At the HSE level, the vacancy–vacancy complex (Vac_O–Vac_Hf) in HfO2 (hafnia) (space group Pca21) (charge -3, spin 1/2, on the O site with 3 Hf at a mean 2.10 Å, about C1 symmetry) (remark: the electron may be partly the host's own) shows a total net spin on hafnium atoms of 0.63 electrons and a total net spin on oxygen atoms of 0.37 electrons.

According to r2SCAN+rVV10, the 180° domain wall on (10-10) in wurtzite Al0.750Gd0.250N (the zigzag inversion boundary IDB*, one random arrangement of 216 sites) (remark: not checked against measurements) has a domain wall energy density of 119 mJ/m² and a mean domain-wall motion barrier (rigid planar wall, one step) of 440 mJ/m².

According to LDA, a SrTiO3-based perovskite alloy with 1 Sc on the Ti sublattice and 1 F on the O sublattice per 4 formula units (lowest arrangement found, stress-free, space group Pm, pseudocubic axes a ≤ b ≤ c) (remark: not checked against measurements; functionals disagree on how polar it is; omits the quantum motion that keeps real SrTiO3 non-polar; includes local shifts around the defects) has an average polar displacement of Ti along a of 0.021 Å, an average Ti polar off-centering along b of 0.027 Å and a site-averaged Ti polar displacement δc of 0.000 Å.

According to LDA on r2SCAN+rVV10 geometries, the Rh/o-Hf0.5Zr0.5O2/Rh stack in short circuit ((001)-oriented Pca2_1 film, (110)-oriented metal) (8 cation planes thick, ordered alloy, fcc Rh strained to fit the film, abrupt single-domain model, polarization counted from cubic fluorite, polarized from bottom to top, with one O moved from the film's outermost layer into the electrode at the top interface, one per 79 Å², neutral cell) (remark: not checked against measurements; an unfinished lab check has two electrodes in the wrong order) has an energy to transfer that O atom into the electrode of 3.44 eV.